- Al2 Ga4 P3 Sb3 (P3m1, trigonal), Pb incorporated on the Ga sublattice (site 2 of 4), substituted fraction x = 1/12: r²SCAN+SOC (remark: doubtful) energy of substitution 1.93 eV
- Fe4 Mn4 Ni2 Pd1 Pt1 (Cm, monoclinic): GGA-PBEsol (remark: doubtful) enthalpy of formation -0.02 eV per atom
- plutonium antimonide (PuSb) (Fm-3m, cubic), (001) face, thickness t = 9.2 Å: HSEsol (remark: doubtful: it includes the strain energy of another functional's geometry) surface formation energy 0.00 J m⁻²
- V2Fe3Si (P63/mmc): GGA-PBEsol isotropic aggregate VS 4.142 km/s, Debye temperature derived from elastic moduli 608.3 K
- copper gold oxide (CuAuO2) (P63/mmc, hexagonal): r²SCAN electronic density of states near the Fermi level (within about 0.2 eV) 0.289 states/eV per atom, near-EF spin polarization -1.08 %, maximum local spin moment 0.900 μ_B
- lithium barium rhenium nitride (LiBa2ReN4) (P21/m, monoclinic), Rb incorporated on the Ba sublattice (4-fold site), substituted fraction x = 1/8: r²SCAN total magnetic moment per cell 1 μ_B, maximum local spin moment 0.159 μ_B
- CuAsTe3 (Cmc21), (100) surface, 8.5 Å film: GGA-PBEsol (remark: doubtful) work function 4.54 eV
- ordered ZnSe0.4Te0.6 (Imm2, orthorhombic), (100) face, thickness t = 4.2 Å: HSE E_vac − E_CBM 2.83 eV